Compound; Symmetry; Method; Remark; Strongest Raman line above 50 cm⁻¹ in HSE06 [cm⁻¹]
Al2SiO5; C2/c; HSE06; with a line 90% as strong at 278 cm⁻¹; 833